Computed values

At the rev-vdW-DF2 level, neutral molybdenum on the selenium site (next to 1 Mo and 2 W) in W3MoS5Se3 (space group Pm) (periodic cell with 24 atoms) shows a net spin magnetic moment per cell of 2.002 μB and a maximum atom-resolved spin moment of 1.575 μB.
According to DFT (LDA), a gallium-on-carbon substitution (site 1 of 2) in SnC3O8 (space group C2) (1 in every 6 substituted) has a net spin magnetic moment per cell of 1 μB and a maximum atom-resolved spin moment of 0.215 μB.
At the DFT (LDA) level, a carbon-on-nitrogen substitution in ScIn3N4 (space group P-43m) (1 in every 16 substituted) shows a net spin magnetic moment per cell of 1 μB and a maximum atom-resolved spin moment of 0.645 μB.
According to DFT-PBEsol, a germanium-on-silicon substitution in Cr2SiO4 (space group Fdd2) (1 in every 4 substituted) has a net spin magnetic moment per cell of 0.000 μB and a maximum atom-resolved spin moment of 3.550 μB.
According to rev-vdW-DF2, a neutral vacant nitrogen site (next to 3 B) in SbBN2 (space group P-3m1) (periodic cell with 32 atoms) (remark: doubtful: the moment doesn't fit the electron count, so bands are partly filled on this k-mesh) has a net spin magnetic moment per cell of 0.500 μB and a maximum atom-resolved spin moment of 0.070 μB.
At the DFT-PBEsol level, O substituting for N in B2PN (space group P-4m2) (1 in 8) (remark: doubtful) shows a net spin magnetic moment per cell of 0.094 μB and a maximum atom-resolved spin moment of 0.005 μB.
At the r2SCAN+rVV10 level, an antimony-on-germanium substitution in SnGeSi2O8 (space group C2) (1 in every 4 substituted) shows a net spin magnetic moment per cell of 1 μB and a maximum atom-resolved spin moment of 0.206 μB.
At the AM05 level, a neutral vacant fluorine site (site 2 of 4) in TlBiF4 (space group P2_1) (periodic cell with 24 atoms) shows a net spin magnetic moment per cell of 1 μB and a maximum atom-resolved spin moment of 0.761 μB.
At the HSEsol level, Se substituting for Cl in K2PdCl6 (space group Fm-3m) (1 in 24) (remark: doubtful) shows a net spin magnetic moment per cell of 3 μB and a maximum atom-resolved spin moment of 1.054 μB.
According to DFT-PBEsol, a niobium-on-hafnium substitution (site 1 of 2) in ZrHf3O8 (space group P-4m2) (1 in every 6 substituted) (remark: doubtful: the moment doesn't fit the electron count, so bands are partly filled on this k-mesh) has a net spin magnetic moment per cell of 0.875 μB and a maximum atom-resolved spin moment of 0.388 μB.
At the DFT-PBEsol level, H substituting for O (site 5 of 7) in Na2Mn3O7 (space group P-1) (1 in 14) shows a net spin magnetic moment per cell of 19 μB and a maximum atom-resolved spin moment of 2.768 μB.
At the DFT (LDA) level, C substituting for N (site 1 of 2) in β-Si3N4 (space group P63/m) (1 in 16) (remark: doubtful) shows a net spin magnetic moment per cell of 0.500 μB and a maximum atom-resolved spin moment of 0.182 μB.
According to DFT (LDA), a silver-on-magnesium substitution in rutile-type MgF2 (doped at 1 in 8, biaxially strained by +1.5% in the (001) plane) has a net spin magnetic moment per cell of 1 μB and a maximum atom-resolved spin moment of 0.583 μB.
According to r2SCAN+rVV10, neutral gold on the germanium site (site 2 of 2) in K3AuGe4 (space group Pmmn) (periodic cell with 32 atoms) has a net spin magnetic moment per cell of 1 μB and a maximum atom-resolved spin moment of 0.111 μB.
At the DFT (LDA) level, a neutral Ga-on-Te antisite in Ga4TeSe2S (space group P3m1) (32-atom cell) (remark: doubtful: the moment doesn't fit the electron count, so bands are partly filled on this k-mesh) shows a net spin magnetic moment per cell of 0.718 μB and a maximum atom-resolved spin moment of 0.122 μB.
At the DFT-PBE level, a tin-on-phosphorus substitution in Li2ZnCdP2 (space group P-4m2) (doped with 12.5% tin) (remark: doubtful) shows a net spin magnetic moment per cell of 0.098 μB and a maximum atom-resolved spin moment of 0.020 μB.